HfZrO4(001) [P-1] [baddeleyite (001)]/BaTe(100) [Fm-3m] interface by r²SCAN+rVV10 with HSE06 band edges → valence band discontinuity ΔEv (positive if higher in HfZrO4) -2.80 eV, conduction band discontinuity ΔEc (positive if higher in HfZrO4) 0.53 eV
Os(10-10) [P6_3/mmc]/Na2PtO2(011) [Immm] by r²SCAN+rVV10 with HSE06 band edges (remark: this method failed a lab check: a barrier's change between two metals on one substrate) → n-type Schottky barrier height 2.37 eV, p-type Schottky barrier height 0.81 eV